Computed values

[r2SCAN+U] NaLaCoWO6 (P21): linear pressure coefficient of E_g = -22.4 meV/GPa, computed change in band gap per unit volumetric strain = 3.12 eV, computed change in the smallest direct energy gap per unit volumetric strain = 2.90 eV, relative change in magnetic moment per unit volumetric strain, (dM/M)/(dV/V) = 0.02, bulk modulus = 139 GPa